DFT results

Formula & Space group & Case & Method & γ_surf [J/m2] \\
\hline
monoclinic GaNa3S3 & P21/c & (001) surface & DFT-r2SCAN & 0.33 \\